First-principles data

crystal & system & theory & remark & result \\
\hline
gas-phase reaction SiCl(CH3)3 + cyclo[CH2SiH2CH2SiH2] → Si(CH3)3(CH2SiH2CH2SiH2Cl) & second reactant: a molecular model of a carbosilane ring of two Si; surface modeled: a low-k organosilicate & PBE0-D3(BJ)//ωB97X-D3(BJ) & not checked against measurements; another of the model's groups binds in the highest saddle, which may lie too low & ΔH‡(298 K) relative to separated reactants on the singlet surface 188.4 kJ mol⁻¹ \\
gas-phase abstraction Ru(cymene)(tmm) + H → Ru(cyclo[C(CH(CH3)2)CHCHC(CH2)CHCH])(tmm) + H2 & cymene: p-cymene, tmm: trimethylenemethane & PBE0-D3(BJ)//ωB97X-D3(BJ) & the same calculation in ωB97M-V missed its lab check on activation energies & ΔH‡(298 K) relative to separated reactants on the doublet surface 10.2 kJ mol⁻¹ \\
gas-phase reaction SiEt(OMe)3 → SiH(OMe)3 + C2H4 & - & PBE0-D3(BJ) & not checked against measurements & ΔH‡ (298 K), one step 337.0 kJ mol⁻¹; entropy of activation at 298 K and 1 bar (one step) -28 J/(mol K) \\
gas-phase reaction Rh(thd)(cod) + H2 → RhH(cod) + Hthd & cod: 1,5-cyclooctadiene, thd: 2,2,6,6-tetramethyl-3,5-heptanedionato & r2SCAN-D4//PBE0-D3(BJ) & not checked against measurements; the saddle lies below the separated products; oxidative addition wasn't searched & apparent enthalpy barrier of the single step at 298 K, relative to infinitely separated reactants 105.1 kJ mol⁻¹ \\
silylation channel of the gas-phase SiCl(CH$_3$)$_3$ + Si$_2$H$_6$ reaction leading to CH$_3$Si(CH$_3$)$_2$SiH$_3$ + SiH$_3$Cl & - & PBE0-D3(BJ)//ωB97X-D3(BJ) & not checked against measurements & ΔH‡(298 K) relative to separated reactants on the singlet surface 244.5 kJ mol⁻¹ \\
gas-phase reaction Zn(NMe2)2 → ZnH(NMe2) + MeN=CH2 & - & CCSD(T)//PBE0-D3(BJ) & not checked against measurements & ΔH‡ (298 K), one step 173.6 kJ mol⁻¹ \\
the gas-phase reaction SnI4 + NH3 → SnI3(NH2) + HI & - & CCSD(T)//ωB97M-V & not checked against measurements; the saddle lies below the separated products; the barrier from the reactants' complex may be much higher & apparent enthalpy barrier of the single step at 298 K, relative to infinitely separated reactants 82.1 kJ mol⁻¹ \\
the gas-phase reaction Co(acac)(cod) + H2 → CoH(cod) + Hacac & acac: acetylacetonato, cod: 1,5-cyclooctadiene & ωB97M(2)//PBE0-D3(BJ) & not checked against measurements; the saddle lies below the separated products; a ground state's spin is unsure; oxidative addition wasn't searched & apparent enthalpy barrier of the single step at 298 K, relative to infinitely separated reactants 107.7 kJ mol⁻¹ \\